Calculated properties

## ZrO2 with the monoclinic P21/c structure and 18.8% cationic substitution by Ge, fully relaxed, single Zr26Ge6O64 SQS
r2SCAN+rVV10 results
remark: the monoclinic phase is strongly distorted
average Born effective charge of Ge: 4.30 e
average Born effective charge of Zr: 5.26 e
average Born effective charge of O: -2.54 e